Computed values

formula	symmetry	method	result
Ra7Ba25O32	#221	r2SCAN, of the electrons alone, at long wavelengths	refractive index (RI) 1.973; linear birefringence 0.000
chabazite-type SiGeO4 with 12 bridging CH2 groups	-	PBE-D3	RI 1.587; static relative permittivity 3.78; volumetric mass density 1.96 g/cm^3